Computed values

Compound	Symmetry	Method	Result
monoclinic Au6La	C2/c	r2SCAN	mean Bader charge on lanthanum atoms 1.76 e; mean Bader charge on gold atoms -0.29 e
PtCu2Ga2	C2/m	r2SCAN	mean Bader charge on platinum atoms -1.00 e; mean Bader charge on copper atoms 0.04 e; mean Bader charge on gallium atoms 0.46 e